Calculated properties

PBEsol predicts that Si: the Si(001) surface with 1 Ge and 3 H added, structure 3a063d has an E − E$_{start}$ of 0.50 eV.